DFT-PBEsol run on InAlS3 in P63/mmc, (10-10) surface, 13.5 Å film (remark: doubtful: it includes the strain energy of another functional's geometry) finished: surface energy γ = 0.45 J/m2
DFT (LDA) run on orthorhombic mercury(II) sulfate (HgSO₄) in Pmn2₁, (1 0 0) facet, d_slab = 9.8 Å finished: surface energy γ = 0.48 J/m2
DFT-PBEsol run on InP, (110) film, about 8 Å thick, with Sb for the outermost P finished: ⟨dNN⟩ = 2.571 Å, thickness between the outermost atoms = 7.516 Å, minimum distance d_min from a substitution site to any atom in the rest of the slab = 2.740 Å
DFT-PBEsol run on tetragonal zirconium monosulfide (ZrS) in P4/nmm, (0 0 1) facet, d_slab = 16.1 Å finished: near-Fermi-level density of states (DOS, window half-width ≈ 0.2 eV) = 0.563 states/eV per atom